Relaxed structures from a DFT study of the reaction AsH2C(CH3)3(g) + CH3* → AsHC(CH3)3* + CH4(g) (exchange with a surface group; the molecule's H atom bonds to the surface group's C atom, and the rest of the molecule stays on the surface) at a surface Ga atom on otherwise clean GaAs(111)A-2×2

They can include metastable forms and reference structures, such as a clean host or a free molecule. Learned potentials proposed many of the starting structures, and made any amorphous part.

A slab (As48CGa45H13), relaxed in r2SCAN+rVV10 with the first 33 atoms held:
107
Lattice="13.834 0 0 6.917 11.9806 0 0 0 30" pbc="T T F"
H 6.917 0 6
H 3.458 1.997 6
H 10.375 1.997 6
H 13.834 3.994 6
H 3.459 5.99 6
H 10.376 5.99 6
H 6.917 7.987 6
H 10.376 9.984 6
H 17.293 9.984 6
As 0 0 7.53
As 6.917 0 7.53
As 3.458 1.997 7.53
As 10.375 1.997 7.53
As 6.917 3.994 7.53
As 13.834 3.994 7.53
As 3.459 5.99 7.53
As 10.376 5.99 7.53
As 6.917 7.987 7.53
As 13.834 7.987 7.53
As 10.376 9.984 7.53
As 17.293 9.984 7.53
Ga 2.306 0 8.345
Ga 9.223 0 8.345
Ga 5.764 1.997 8.345
Ga 12.681 1.997 8.345
Ga 2.306 3.994 8.345
Ga 9.223 3.994 8.345
Ga 5.764 5.99 8.345
Ga 12.681 5.99 8.345
Ga 9.223 7.987 8.345
Ga 16.14 7.987 8.345
Ga 5.764 9.984 8.345
Ga 12.681 9.984 8.345
As 9.221 0.001 10.767
As 5.73 1.951 10.792
As 12.654 2.044 10.794
As 2.306 3.994 10.767
As 9.277 3.995 10.795
As 5.74 6.034 10.796
As 12.656 5.951 10.79
As 9.223 7.986 10.768
As 16.194 7.989 10.795
As 5.74 9.932 10.792
As 12.652 10.029 10.795
As 9.276 11.979 10.796
Ga 1.143 1.979 11.561
Ga 8.053 2.015 11.554
Ga 4.629 3.994 11.572
Ga 8.062 5.974 11.574
Ga 14.977 6.008 11.562
Ga 11.545 7.988 11.576
Ga 8.061 9.998 11.567
Ga 14.975 9.968 11.564
Ga 18.467 11.974 11.554
Ga 11.535 4.003 11.712
Ga 4.613 7.983 11.721
Ga 11.528 11.979 11.722
As 1.164 2.01 14.016
As 8.053 1.986 14.005
As 4.608 3.993 14.024
As 8.088 6.003 14.027
As 14.994 5.982 14.014
As 11.5 7.965 14.026
As 8.079 9.964 14.023
As 14.986 9.996 14.018
As 18.435 11.966 14.008
As 11.538 4.014 14.127
As 4.613 7.981 14.14
As 11.524 11.977 14.14
Ga 10.36 1.988 14.795
Ga 6.932 4.005 14.825
Ga 13.82 7.986 14.795
Ga 6.923 11.979 14.789
Ga 6.935 0 14.929
Ga 3.45 2.019 14.924
Ga 13.865 3.996 14.919
Ga 3.445 5.964 14.926
Ga 6.942 7.978 14.932
Ga 10.37 9.952 14.927
Ga 17.274 9.995 14.913
Ga 10.354 5.992 14.988
As 10.4 2.154 17.247
As 6.9 4.002 17.292
As 13.817 7.984 17.293
As 6.947 11.923 17.3
As 7.174 0.032 17.416
As 3.283 2.258 17.41
As 14.182 4.046 17.405
As 17.133 5.755 17.413
As 10.223 6.241 17.426
As 7.207 7.967 17.423
Ga 16.284 7.988 17.439
As 10.236 9.723 17.417
Ga 5.659 9.786 17.448
Ga 12.597 10.137 17.446
As 17.144 10.223 17.402
Ga 9.44 11.974 17.439
Ga 5.647 1.886 17.462
Ga 12.788 2.116 17.47
Ga 12.558 5.826 17.47
Ga 5.661 6.124 17.454
H 9.962 0.811 17.78
Ga 9.235 4.143 18.204
C 9.153 3.916 20.16
H 8.633 2.993 20.421
H 10.162 3.879 20.575
H 8.625 4.759 20.609

A slab (As49C5Ga45H24), relaxed in r2SCAN+rVV10 with the first 33 atoms held:
123
Lattice="13.834 0 0 6.917 11.9806 0 0 0 30" pbc="T T F"
H 6.917 0 6
H 3.458 1.997 6
H 10.375 1.997 6
H 13.834 3.994 6
H 3.459 5.99 6
H 10.376 5.99 6
H 6.917 7.987 6
H 10.376 9.984 6
H 17.293 9.984 6
As 0 0 7.53
As 6.917 0 7.53
As 3.458 1.997 7.53
As 10.375 1.997 7.53
As 6.917 3.994 7.53
As 13.834 3.994 7.53
As 3.459 5.99 7.53
As 10.376 5.99 7.53
As 6.917 7.987 7.53
As 13.834 7.987 7.53
As 10.376 9.984 7.53
As 17.293 9.984 7.53
Ga 2.306 0 8.345
Ga 9.223 0 8.345
Ga 5.764 1.997 8.345
Ga 12.681 1.997 8.345
Ga 2.306 3.994 8.345
Ga 9.223 3.994 8.345
Ga 5.764 5.99 8.345
Ga 12.681 5.99 8.345
Ga 9.223 7.987 8.345
Ga 16.14 7.987 8.345
Ga 5.764 9.984 8.345
Ga 12.681 9.984 8.345
As 9.221 0.001 10.766
As 5.73 1.951 10.793
As 12.654 2.044 10.793
As 9.278 3.996 10.795
As 16.138 3.994 10.767
As 5.736 6.035 10.794
As 12.656 5.951 10.791
As 9.223 7.985 10.767
As 16.193 7.988 10.797
As 5.739 9.932 10.793
As 12.652 10.027 10.796
As 9.278 11.978 10.794
Ga 1.144 1.976 11.558
Ga 8.054 2.016 11.553
Ga 4.627 3.995 11.571
Ga 8.058 5.974 11.568
Ga 14.977 6.007 11.566
Ga 11.545 7.986 11.58
Ga 8.062 9.997 11.565
Ga 14.975 9.969 11.564
Ga 18.467 11.975 11.553
Ga 11.535 4.002 11.715
Ga 4.611 7.984 11.723
Ga 11.529 11.978 11.722
As 1.161 2.013 14.01
As 8.055 1.988 14.005
As 4.605 3.993 14.025
As 8.088 6.002 14.017
As 14.99 5.977 14.019
As 11.498 7.955 14.03
As 8.079 9.963 14.022
As 14.984 9.993 14.018
As 18.436 11.967 14.008
As 11.538 4.013 14.129
As 4.612 7.98 14.143
As 11.525 11.975 14.142
Ga 0.009 0 14.782
Ga 10.362 1.99 14.797
Ga 6.929 4.009 14.815
Ga 13.819 7.981 14.797
Ga 6.939 0.001 14.924
Ga 3.446 2.018 14.918
Ga 13.859 3.991 14.93
Ga 17.274 5.964 14.927
Ga 6.945 7.974 14.928
Ga 10.371 9.946 14.921
Ga 17.273 9.998 14.909
Ga 10.348 5.981 14.992
As 10.408 2.16 17.253
As 6.896 4.011 17.284
As 13.825 8.004 17.279
As 6.951 11.928 17.295
Ga 2.525 0.002 17.434
As 7.186 0.049 17.417
As 3.285 2.266 17.408
As 14.188 4.045 17.391
As 17.134 5.771 17.422
As 10.219 6.236 17.403
As 7.216 7.973 17.423
Ga 16.285 8.006 17.441
As 10.251 9.736 17.417
Ga 5.667 9.791 17.439
Ga 12.614 10.158 17.431
As 17.153 10.235 17.401
Ga 5.648 1.894 17.453
Ga 12.799 2.126 17.467
Ga 5.664 6.136 17.451
Ga 12.571 5.85 17.702
H 9.97 0.818 17.788
Ga 9.232 4.155 18.188
H 12.033 8.905 19.917
C 9.092 3.874 20.143
H 8.62 2.911 20.346
As 12.838 6.011 20.307
H 10.14 7.316 20.313
H 10.078 3.881 20.612
H 8.483 4.663 20.59
H 14.275 6.111 20.765
C 12.407 8.757 20.933
H 13.492 8.892 20.925
H 12.495 4.764 21.091
C 10.478 7.213 21.348
C 11.989 7.392 21.47
H 11.974 9.541 21.562
H 10.152 6.24 21.721
H 9.978 7.984 21.942
C 12.452 7.2 22.908
H 13.533 7.318 23.007
H 12.175 6.218 23.294
H 11.973 7.954 23.543

A slab (As49C5Ga45H24), relaxed in r2SCAN+rVV10 with the first 33 atoms held:
123
Lattice="13.834 0 0 6.917 11.9806 0 0 0 30" pbc="T T F"
H 6.917 0 6
H 3.458 1.997 6
H 10.375 1.997 6
H 13.834 3.994 6
H 3.459 5.99 6
H 10.376 5.99 6
H 6.917 7.987 6
H 10.376 9.984 6
H 17.293 9.984 6
As 0 0 7.53
As 6.917 0 7.53
As 3.458 1.997 7.53
As 10.375 1.997 7.53
As 6.917 3.994 7.53
As 13.834 3.994 7.53
As 3.459 5.99 7.53
As 10.376 5.99 7.53
As 6.917 7.987 7.53
As 13.834 7.987 7.53
As 10.376 9.984 7.53
As 17.293 9.984 7.53
Ga 2.306 0 8.345
Ga 9.223 0 8.345
Ga 5.764 1.997 8.345
Ga 12.681 1.997 8.345
Ga 2.306 3.994 8.345
Ga 9.223 3.994 8.345
Ga 5.764 5.99 8.345
Ga 12.681 5.99 8.345
Ga 9.223 7.987 8.345
Ga 16.14 7.987 8.345
Ga 5.764 9.984 8.345
Ga 12.681 9.984 8.345
As 2.362 0.002 10.793
As 9.221 0.001 10.766
As 5.73 1.952 10.793
As 12.654 2.044 10.795
As 2.308 3.996 10.768
As 9.277 3.994 10.795
As 5.74 6.034 10.798
As 12.655 5.951 10.789
As 9.222 7.985 10.768
As 16.194 7.989 10.794
As 5.741 9.929 10.79
As 12.651 10.027 10.797
Ga 18.469 11.971 11.549
Ga 1.145 1.982 11.56
Ga 8.052 2.015 11.554
Ga 4.63 3.995 11.58
Ga 8.063 5.971 11.576
Ga 14.976 6.008 11.561
Ga 11.543 7.985 11.577
Ga 8.064 10.002 11.56
Ga 14.975 9.967 11.562
Ga 4.612 -0.001 11.723
Ga 11.534 4.004 11.713
Ga 4.611 7.983 11.723
As 1.166 2.013 14.016
As 8.049 1.991 14.005
As 4.609 3.998 14.035
As 8.083 6.003 14.029
As 15.001 5.983 14.011
As 11.497 7.961 14.03
As 8.079 9.963 14.011
As 14.984 9.995 14.018
As 18.437 11.961 14.002
As 11.535 4.018 14.129
As 4.608 7.98 14.139
As 11.524 11.978 14.143
Ga 10.362 1.984 14.776
Ga 6.93 4.009 14.84
Ga 13.821 7.981 14.789
Ga 6.928 11.977 14.777
Ga 6.937 0.001 14.925
Ga 3.453 2.023 14.927
Ga 13.866 4.002 14.912
Ga 3.447 5.969 14.944
Ga 6.936 7.982 14.921
Ga 10.366 9.95 14.921
Ga 17.271 9.994 14.911
Ga 10.345 5.992 14.998
As 10.418 2.129 17.225
As 6.913 3.991 17.299
As 13.82 7.978 17.291
As 6.956 11.921 17.292
As 7.185 0.022 17.414
As 3.295 2.247 17.42
As 14.192 4.047 17.401
As 17.144 5.754 17.407
As 10.221 6.218 17.448
As 7.218 7.984 17.375
Ga 16.287 7.973 17.435
As 10.243 9.713 17.416
Ga 5.665 9.786 17.415
Ga 12.604 10.132 17.437
As 17.145 10.212 17.408
Ga 9.449 11.964 17.434
Ga 5.662 1.878 17.471
Ga 12.804 2.115 17.453
Ga 12.563 5.821 17.471
Ga 5.689 6.117 17.699
H 9.986 0.784 17.76
Ga 9.248 4.097 18.19
C 9.232 3.794 20.147
H 5.971 9.025 20.147
H 8.177 7.756 20.222
H 8.732 2.852 20.379
As 5.717 6.017 20.357
H 10.257 3.749 20.52
H 8.714 4.602 20.664
H 4.331 5.908 20.948
H 6.283 4.785 21.023
C 5.761 8.739 21.181
C 7.964 7.54 21.271
H 18.513 8.674 21.311
H 8.491 6.625 21.549
C 6.467 7.436 21.547
H 6.129 9.542 21.827
H 8.38 8.355 21.872
C 6.204 7.069 23.003
H 5.137 6.988 23.216
H 6.683 6.126 23.273
H 6.618 7.85 23.65

A slab (As49C5Ga45H24), relaxed in r2SCAN+rVV10 with the first 33 atoms held:
123
Lattice="13.834 0 0 6.917 11.9806 0 0 0 30" pbc="T T F"
H 6.917 0 6
H 3.458 1.997 6
H 10.375 1.997 6
H 13.834 3.994 6
H 3.459 5.99 6
H 10.376 5.99 6
H 6.917 7.987 6
H 10.376 9.984 6
H 17.293 9.984 6
As 0 0 7.53
As 6.917 0 7.53
As 3.458 1.997 7.53
As 10.375 1.997 7.53
As 6.917 3.994 7.53
As 13.834 3.994 7.53
As 3.459 5.99 7.53
As 10.376 5.99 7.53
As 6.917 7.987 7.53
As 13.834 7.987 7.53
As 10.376 9.984 7.53
As 17.293 9.984 7.53
Ga 2.306 0 8.345
Ga 9.223 0 8.345
Ga 5.764 1.997 8.345
Ga 12.681 1.997 8.345
Ga 2.306 3.994 8.345
Ga 9.223 3.994 8.345
Ga 5.764 5.99 8.345
Ga 12.681 5.99 8.345
Ga 9.223 7.987 8.345
Ga 16.14 7.987 8.345
Ga 5.764 9.984 8.345
Ga 12.681 9.984 8.345
As 9.221 0.001 10.767
As 5.731 1.951 10.793
As 12.654 2.045 10.794
As 9.279 3.996 10.795
As 16.138 3.995 10.767
As 5.736 6.035 10.793
As 12.655 5.952 10.791
As 9.223 7.986 10.767
As 16.193 7.989 10.796
As 5.741 9.934 10.793
As 12.651 10.028 10.796
As 9.278 11.979 10.794
Ga 1.144 1.978 11.559
Ga 8.054 2.016 11.554
Ga 4.628 3.995 11.569
Ga 8.058 5.974 11.567
Ga 14.975 6.008 11.565
Ga 11.545 7.988 11.581
Ga 8.063 9.998 11.566
Ga 14.974 9.969 11.565
Ga 18.467 11.977 11.553
Ga 11.535 4.003 11.717
Ga 4.612 7.986 11.719
Ga 11.529 11.979 11.723
As 8.055 1.988 14.006
As 14.995 2.015 14.011
As 4.606 3.992 14.021
As 8.088 6.003 14.015
As 14.99 5.979 14.018
As 11.496 7.956 14.032
As 8.082 9.965 14.023
As 14.982 9.993 14.02
As 18.436 11.969 14.008
As 11.54 4.014 14.131
As 4.614 7.985 14.138
As 11.524 11.977 14.143
Ga 0.01 0.002 14.783
Ga 10.363 1.992 14.8
Ga 6.931 4.01 14.815
Ga 13.816 7.98 14.8
Ga 6.937 0.002 14.925
Ga 3.445 2.02 14.919
Ga 13.862 3.994 14.934
Ga 3.444 5.967 14.914
Ga 6.946 7.977 14.923
Ga 10.374 9.948 14.927
Ga 17.272 10 14.906
Ga 10.347 5.981 14.993
As 10.408 2.163 17.256
As 6.899 4.012 17.284
As 13.825 8 17.287
As 6.952 11.931 17.296
Ga 2.527 0.002 17.436
As 7.182 0.049 17.417
As 3.284 2.267 17.409
As 14.185 4.052 17.396
As 17.141 5.773 17.404
Ga 5.67 6.137 17.444
As 10.214 6.242 17.402
As 7.216 7.978 17.417
Ga 16.29 8.008 17.43
As 10.25 9.733 17.424
Ga 5.667 9.795 17.435
Ga 12.611 10.153 17.449
As 17.152 10.238 17.399
Ga 5.647 1.896 17.454
Ga 12.8 2.129 17.47
Ga 12.566 5.853 17.707
H 9.97 0.82 17.79
Ga 9.232 4.16 18.192
H 15.543 6.211 19.987
C 9.103 3.893 20.149
As 12.591 5.911 20.345
H 14.265 8.413 20.273
H 8.506 3.004 20.364
H 10.09 3.759 20.595
H 8.623 4.757 20.614
H 12.461 4.526 20.936
C 15.341 5.993 21.038
H 11.376 6.504 21.02
H 15.33 4.907 21.154
C 14.071 8.144 21.314
C 14.04 6.632 21.512
H 16.175 6.385 21.628
H 13.133 8.614 21.62
H 14.873 8.571 21.924
C 13.752 6.282 22.966
H 13.724 5.202 23.124
H 12.805 6.705 23.305
H 14.547 6.692 23.598

A slab (As49C5Ga45H24), relaxed in r2SCAN+rVV10 with the first 33 atoms held:
123
Lattice="13.834 0 0 6.917 11.9806 0 0 0 30" pbc="T T F"
H 6.917 0 6
H 3.458 1.997 6
H 10.375 1.997 6
H 13.834 3.994 6
H 3.459 5.99 6
H 10.376 5.99 6
H 6.917 7.987 6
H 10.376 9.984 6
H 17.293 9.984 6
As 0 0 7.53
As 6.917 0 7.53
As 3.458 1.997 7.53
As 10.375 1.997 7.53
As 6.917 3.994 7.53
As 13.834 3.994 7.53
As 3.459 5.99 7.53
As 10.376 5.99 7.53
As 6.917 7.987 7.53
As 13.834 7.987 7.53
As 10.376 9.984 7.53
As 17.293 9.984 7.53
Ga 2.306 0 8.345
Ga 9.223 0 8.345
Ga 5.764 1.997 8.345
Ga 12.681 1.997 8.345
Ga 2.306 3.994 8.345
Ga 9.223 3.994 8.345
Ga 5.764 5.99 8.345
Ga 12.681 5.99 8.345
Ga 9.223 7.987 8.345
Ga 16.14 7.987 8.345
Ga 5.764 9.984 8.345
Ga 12.681 9.984 8.345
As 2.358 0.001 10.796
As 9.221 0.001 10.766
As 5.729 1.951 10.792
As 12.653 2.045 10.795
As 9.279 3.994 10.796
As 16.138 3.996 10.766
As 5.74 6.035 10.797
As 12.656 5.951 10.79
As 9.224 7.985 10.766
As 16.195 7.99 10.795
As 5.739 9.934 10.792
As 12.652 10.03 10.796
Ga 8.052 2.014 11.554
Ga 14.976 1.982 11.565
Ga 4.627 3.994 11.57
Ga 8.064 5.973 11.571
Ga 14.978 6.01 11.562
Ga 11.546 7.987 11.573
Ga 8.063 9.996 11.563
Ga 14.975 9.969 11.563
Ga 18.466 11.976 11.555
Ga 4.611 0 11.723
Ga 11.535 4.004 11.717
Ga 4.613 7.985 11.72
As 8.057 1.985 14.004
As 14.992 2.017 14.02
As 4.604 3.993 14.023
As 8.09 6 14.025
As 14.99 5.977 14.012
As 11.502 7.964 14.025
As 8.078 9.965 14.015
As 14.987 9.997 14.02
As 18.435 11.972 14.009
As 11.539 4.016 14.132
As 4.613 7.982 14.14
As 11.524 11.978 14.143
Ga 0.007 0 14.782
Ga 10.362 1.993 14.802
Ga 6.928 4.002 14.814
Ga 13.824 7.983 14.789
Ga 6.937 0.002 14.927
Ga 3.444 2.02 14.924
Ga 13.86 3.998 14.941
Ga 17.274 5.965 14.92
Ga 6.946 7.977 14.923
Ga 10.367 9.95 14.919
Ga 17.277 10 14.909
Ga 10.356 5.994 14.99
As 10.399 2.165 17.238
As 6.892 3.996 17.28
As 13.819 7.981 17.29
As 6.948 11.913 17.265
As 7.17 0.024 17.42
As 3.278 2.246 17.418
As 14.166 4.036 17.405
As 17.126 5.751 17.409
Ga 5.655 6.116 17.441
As 10.227 6.249 17.432
As 7.211 7.948 17.417
Ga 16.285 7.986 17.434
As 10.236 9.715 17.412
Ga 5.68 9.776 17.431
Ga 12.595 10.129 17.439
As 17.161 10.216 17.405
Ga 9.431 11.962 17.433
Ga 5.643 1.878 17.459
Ga 12.563 5.819 17.47
Ga 12.771 2.088 17.725
H 9.846 0.871 17.781
Ga 9.232 4.143 18.173
H 10.496 0.082 19.985
C 9.058 3.973 20.14
H 19.698 10.974 20.159
As 12.831 1.986 20.307
H 8.519 3.06 20.4
H 8.497 4.828 20.522
H 10.036 3.963 20.627
H 14.237 2.033 20.851
C 10.575 0.408 21.025
H 12.325 3.234 20.987
H 10.01 1.335 21.14
C 19.731 11.267 21.211
C 12.028 0.569 21.46
H 6.945 11.363 21.505
H 17.014 11.625 21.648
H 19.289 10.455 21.796
C 12.122 0.995 22.919
H 11.559 1.91 23.108
H 13.156 1.153 23.232
H 11.699 0.205 23.55

A slab (As49C5Ga45H24), relaxed in r2SCAN+rVV10 with the first 33 atoms held:
123
Lattice="13.834 0 0 6.917 11.9806 0 0 0 30" pbc="T T F"
H 6.917 0 6
H 3.458 1.997 6
H 10.375 1.997 6
H 13.834 3.994 6
H 3.459 5.99 6
H 10.376 5.99 6
H 6.917 7.987 6
H 10.376 9.984 6
H 17.293 9.984 6
As 0 0 7.53
As 6.917 0 7.53
As 3.458 1.997 7.53
As 10.375 1.997 7.53
As 6.917 3.994 7.53
As 13.834 3.994 7.53
As 3.459 5.99 7.53
As 10.376 5.99 7.53
As 6.917 7.987 7.53
As 13.834 7.987 7.53
As 10.376 9.984 7.53
As 17.293 9.984 7.53
Ga 2.306 0 8.345
Ga 9.223 0 8.345
Ga 5.764 1.997 8.345
Ga 12.681 1.997 8.345
Ga 2.306 3.994 8.345
Ga 9.223 3.994 8.345
Ga 5.764 5.99 8.345
Ga 12.681 5.99 8.345
Ga 9.223 7.987 8.345
Ga 16.14 7.987 8.345
Ga 5.764 9.984 8.345
Ga 12.681 9.984 8.345
As 2.357 0.001 10.796
As 9.221 0.001 10.766
As 5.728 1.952 10.79
As 12.652 2.045 10.795
As 9.278 3.995 10.796
As 16.138 3.995 10.767
As 12.655 5.95 10.791
As 5.739 6.037 10.796
As 9.224 7.986 10.767
As 16.194 7.988 10.795
As 5.738 9.933 10.792
As 12.653 10.03 10.795
Ga 8.05 2.015 11.55
Ga 14.975 1.982 11.565
Ga 4.627 3.996 11.568
Ga 8.063 5.973 11.571
Ga 14.976 6.008 11.565
Ga 11.546 7.988 11.572
Ga 8.061 9.997 11.564
Ga 14.976 9.968 11.564
Ga 18.466 11.975 11.556
Ga 11.534 4.003 11.72
Ga 4.611 7.985 11.722
Ga 11.527 11.979 11.719
As 8.051 1.985 13.999
As 14.992 2.016 14.021
As 4.606 3.997 14.021
As 8.089 6.002 14.025
As 14.987 5.973 14.017
As 11.503 7.966 14.022
As 8.074 9.966 14.018
As 14.99 9.996 14.02
As 18.435 11.969 14.01
As 11.536 4.012 14.136
As 4.611 7.982 14.142
As 11.522 11.975 14.138
Ga 0.006 0.002 14.79
Ga 10.354 1.987 14.796
Ga 6.929 4.004 14.817
Ga 13.824 7.983 14.79
Ga 6.934 -0.001 14.921
Ga 3.448 2.021 14.911
Ga 13.858 3.993 14.948
Ga 17.271 5.965 14.922
Ga 6.943 7.977 14.926
Ga 10.364 9.949 14.918
Ga 17.278 10.001 14.917
Ga 10.357 5.996 14.984
As 10.387 2.17 17.23
As 6.897 4.001 17.285
As 13.822 7.985 17.291
As 6.948 11.925 17.277
As 7.171 0.023 17.413
As 3.289 2.253 17.398
As 14.156 4.032 17.414
As 17.124 5.756 17.413
Ga 5.653 6.12 17.444
As 10.229 6.264 17.422
As 7.208 7.952 17.419
Ga 16.29 7.995 17.437
As 10.233 9.721 17.412
Ga 5.682 9.787 17.447
Ga 12.593 10.131 17.435
As 17.163 10.227 17.412
Ga 9.433 11.969 17.426
Ga 5.652 1.881 17.453
Ga 12.562 5.828 17.471
Ga 12.751 2.095 17.74
H 9.839 0.89 17.812
Ga 9.241 4.158 18.169
H 1.719 1.977 19.963
C 9.115 4.017 20.143
As 12.581 1.76 20.309
H 14.379 4.158 20.44
H 8.807 3.017 20.453
H 8.378 4.737 20.504
H 10.076 4.257 20.604
H 12.377 0.32 20.71
H 1.434 0.549 20.98
C 1.5 1.641 20.979
H 11.395 2.338 21.041
C 14.066 2.291 21.522
C 14.167 3.812 21.455
H 2.35 1.925 21.608
H 13.253 4.297 21.807
H 14.99 4.144 22.097
C 13.764 1.82 22.938
H 13.676 0.734 22.996
H 12.843 2.263 23.324
H 14.583 2.125 23.598

A slab (As49C5Ga45H24), relaxed in r2SCAN+rVV10 with the first 33 atoms held:
123
Lattice="13.834 0 0 6.917 11.9806 0 0 0 30" pbc="T T F"
H 6.917 0 6
H 3.458 1.997 6
H 10.375 1.997 6
H 13.834 3.994 6
H 3.459 5.99 6
H 10.376 5.99 6
H 6.917 7.987 6
H 10.376 9.984 6
H 17.293 9.984 6
As 0 0 7.53
As 6.917 0 7.53
As 3.458 1.997 7.53
As 10.375 1.997 7.53
As 6.917 3.994 7.53
As 13.834 3.994 7.53
As 3.459 5.99 7.53
As 10.376 5.99 7.53
As 6.917 7.987 7.53
As 13.834 7.987 7.53
As 10.376 9.984 7.53
As 17.293 9.984 7.53
Ga 2.306 0 8.345
Ga 9.223 0 8.345
Ga 5.764 1.997 8.345
Ga 12.681 1.997 8.345
Ga 2.306 3.994 8.345
Ga 9.223 3.994 8.345
Ga 5.764 5.99 8.345
Ga 12.681 5.99 8.345
Ga 9.223 7.987 8.345
Ga 16.14 7.987 8.345
Ga 5.764 9.984 8.345
Ga 12.681 9.984 8.345
As 9.221 -0.001 10.767
As 5.73 1.952 10.793
As 12.653 2.043 10.795
As 9.28 3.992 10.792
As 16.139 3.995 10.766
As 5.74 6.037 10.796
As 12.655 5.952 10.791
As 9.222 7.987 10.767
As 16.195 7.99 10.795
As 5.739 9.933 10.794
As 12.651 10.03 10.795
As 9.276 11.979 10.796
Ga 1.144 1.98 11.559
Ga 8.054 2.013 11.553
Ga 4.629 3.997 11.569
Ga 8.065 5.97 11.567
Ga 14.977 6.009 11.56
Ga 11.543 7.99 11.575
Ga 8.061 9.999 11.57
Ga 14.973 9.968 11.564
Ga 18.466 11.974 11.56
Ga 11.535 4.002 11.713
Ga 4.612 7.985 11.726
Ga 11.528 11.979 11.723
As 1.162 2.009 14.013
As 8.055 1.985 14.005
As 4.608 3.995 14.021
As 8.088 6.003 14.014
As 14.993 5.985 14.013
As 11.497 7.968 14.027
As 8.074 9.962 14.026
As 14.993 9.997 14.017
As 18.431 11.962 14.016
As 11.537 4.015 14.129
As 4.61 7.985 14.144
As 11.523 11.977 14.142
Ga 10.362 1.988 14.799
Ga 6.934 4.007 14.812
Ga 13.82 7.992 14.788
Ga 6.919 11.978 14.789
Ga 3.449 2.022 14.918
Ga 13.867 3.996 14.913
Ga 3.444 5.967 14.923
Ga 6.938 7.971 14.929
Ga 10.363 9.954 14.928
Ga 17.274 9.992 14.937
Ga 13.853 11.977 14.923
Ga 10.349 5.994 14.982
As 10.407 2.161 17.257
As 6.9 4.004 17.28
As 13.817 7.99 17.289
As 6.956 11.941 17.287
Ga 2.524 0.014 17.44
As 7.179 0.034 17.414
As 3.293 2.272 17.407
As 14.189 4.057 17.401
As 17.134 5.765 17.415
Ga 5.666 6.128 17.43
As 10.227 6.25 17.425
As 7.218 7.953 17.385
Ga 16.283 8.001 17.432
As 10.234 9.74 17.425
Ga 12.598 10.143 17.443
As 17.151 10.223 17.405
Ga 5.653 1.887 17.451
Ga 12.799 2.129 17.475
Ga 12.562 5.831 17.459
Ga 5.687 9.801 17.685
H 9.968 0.817 17.79
Ga 9.232 4.154 18.19
H 17.957 7.631 20.091
C 9.115 3.947 20.153
H 6.61 7.12 20.288
As 5.918 10.039 20.288
H 8.595 3.022 20.412
H 10.114 3.926 20.593
H 8.564 4.789 20.578
H 7.274 10.446 20.814
H 18.961 11.156 20.929
C 17.956 8.004 21.119
H 17.18 8.769 21.206
C 6.566 7.463 21.324
C 5.495 8.533 21.525
H 7.559 7.824 21.6
H 17.68 7.17 21.772
H 6.333 6.6 21.955
C 5.491 9.03 22.965
H 18.562 9.793 23.127
H 6.459 9.443 23.253
H 5.274 8.19 23.634

A slab (As49C4Ga45H20), relaxed in r2SCAN+rVV10 with the first 33 atoms held:
118
Lattice="13.834 0 0 6.917 11.9806 0 0 0 30" pbc="T T F"
H 6.917 0 6
H 3.458 1.997 6
H 10.375 1.997 6
H 13.834 3.994 6
H 3.459 5.99 6
H 10.376 5.99 6
H 6.917 7.987 6
H 10.376 9.984 6
H 17.293 9.984 6
As 0 0 7.53
As 6.917 0 7.53
As 3.458 1.997 7.53
As 10.375 1.997 7.53
As 6.917 3.994 7.53
As 13.834 3.994 7.53
As 3.459 5.99 7.53
As 10.376 5.99 7.53
As 6.917 7.987 7.53
As 13.834 7.987 7.53
As 10.376 9.984 7.53
As 17.293 9.984 7.53
Ga 2.306 0 8.345
Ga 9.223 0 8.345
Ga 5.764 1.997 8.345
Ga 12.681 1.997 8.345
Ga 2.306 3.994 8.345
Ga 9.223 3.994 8.345
Ga 5.764 5.99 8.345
Ga 12.681 5.99 8.345
Ga 9.223 7.987 8.345
Ga 16.14 7.987 8.345
Ga 5.764 9.984 8.345
Ga 12.681 9.984 8.345
As 2.357 0 10.797
As 9.222 0 10.767
As 5.728 1.951 10.792
As 12.655 2.045 10.795
As 9.277 3.993 10.794
As 16.137 3.995 10.768
As 5.736 6.035 10.796
As 12.659 5.951 10.79
As 9.221 7.989 10.768
As 16.194 7.986 10.795
As 5.741 9.932 10.792
As 12.654 10.032 10.796
Ga 1.143 1.981 11.571
Ga 8.05 2.013 11.552
Ga 4.626 3.994 11.568
Ga 8.06 5.973 11.562
Ga 14.979 6.008 11.575
Ga 11.546 7.988 11.564
Ga 8.061 10.001 11.575
Ga 14.978 9.965 11.565
Ga 18.47 11.974 11.552
Ga 4.608 -0.001 11.724
Ga 11.533 4.005 11.71
Ga 4.611 7.986 11.722
As 8.056 1.98 14.005
As 14.99 2.019 14.024
As 4.588 3.993 14.025
As 8.077 6.007 14.018
As 14.98 5.957 14.025
As 11.514 7.991 14.018
As 8.068 9.983 14.029
As 14.996 9.988 14.02
As 18.443 11.961 14.002
As 11.541 4.015 14.123
As 4.611 7.981 14.139
As 11.523 11.979 14.143
Ga 13.834 0.024 14.827
Ga 10.373 1.981 14.778
Ga 6.912 3.999 14.79
Ga 13.837 7.974 14.798
Ga 3.439 2.014 14.934
Ga 10.363 6.018 14.926
Ga 17.266 5.971 14.928
Ga 6.941 7.99 14.927
Ga 10.357 9.961 14.929
Ga 17.284 9.997 14.925
Ga 13.855 11.969 14.918
Ga 13.847 3.974 14.981
As 10.484 2.097 17.226
As 6.849 3.99 17.302
As 13.831 7.967 17.298
As 6.926 11.966 17.298
As 3.295 2.244 17.425
As 14.132 3.974 17.417
As 17.13 5.743 17.418
Ga 5.647 6.172 17.443
As 10.252 6.315 17.412
As 7.233 7.96 17.414
Ga 16.305 7.992 17.449
As 10.242 9.734 17.417
Ga 12.604 10.106 17.446
As 17.19 10.218 17.41
As 14.113 11.968 17.411
Ga 5.645 1.805 17.454
Ga 9.272 4.15 17.481
Ga 12.604 5.788 17.483
Ga 5.724 9.814 17.465
Ga 9.39 11.967 17.466
H 9.539 1.041 17.745
Ga 12.783 2.073 18.187
H 10.434 0.215 19.832
H 19.697 11.3 19.982
As 12.497 2.424 20.577
C 10.451 0.432 20.903
H 13.977 2.22 20.877
H 9.793 1.285 21.09
C 19.684 11.489 21.058
C 11.869 0.687 21.4
H 16.942 11.545 21.419
H 6.88 11.657 21.379
H 19.318 10.581 21.555
C 11.866 0.92 22.91
H 11.212 1.749 23.187
H 12.868 1.138 23.284
H 11.506 0.02 23.422
